Calculated properties

[r2SCAN+rVV10] bare Cu(111) slab, tricarbonyl(trimethylenemethane)ruthenium adsorbed on a full inhibitor layer of butyl(dimethylamino)dimethylsilane (bound by SiMe2(nBu)(NMe2) → SiC8H20N* + ½ H2; 1.3 per nm²), less one molecule per cell,, 1.48 nm² surface unit cell: shortest distance from the molecule's C to the surface's Cu = 2.11 Å, height of the precursor's Ru above the undisturbed layer's top heavy atom = -2.2 Å, net Bader charge of the adsorbed molecule = -0.73 e